DFT results

formula  space group  case  method  calculated energy band gap [eV]  experimental value
Ba2SeH2  I4/mmm, #139  -  HSE06  2.95  -
AlInSc2N4  P4mm, #99  under biaxial strain of +0.75% in the (001) plane  TPSSh  1.00  -
calcium oxide (CaO)  -  uniaxial [110] strain of -1.6%  TPSSh  4.64  unstrained CaO (Fm-3m): band gap = 6.9 eV (direct, from optical data)
CeIrCoO6  P312  -  r2SCAN  0.00  -